Simulation summary

[RPBE//r2SCAN+rVV10] α-cristobalite SiO2(101) with 4.9 single silanols per nm², reaction O-Ru(C5H5)* + H2O + H2O → O-Ru(OH)* + CpH + H2O (co-reactant's ligand exchange; following O-H* + RuCp2 → O-Ru(C5H5)* + CpH; the grafted Ru is bonded to one O and one OH of the surface), 1.63 nm² cell (remark: not checked against measurements): co-adsorption energy of both molecules before reaction (negative if bound) = -0.67 eV, reaction energy (from the separated reactants to the separated products) = 2.56 eV, reaction energy (from the separated reactants to the separated products, at the best site found) = 2.13 eV
[RPBE//r2SCAN+rVV10] H/Si(111) at a coverage of one H on every top-layer Si atom, etch step (*Si)SiI3 + HF(g) + H2O(g) → *SiH + H2O(g) + SiI3F(g) (HF breaking the last Si-Si back bond, with H2O as the proton's relay), 1.15 nm² cell (remark: not checked against measurements): co-adsorption energy of both molecules before reaction (negative if bound) = -0.28 eV, reaction energy (from the separated reactants to the separated products) = -1.58 eV, reaction energy (from the separated reactants to the adsorbed products, before desorption) = -1.39 eV, desorption energy of both gaseous products = -0.20 eV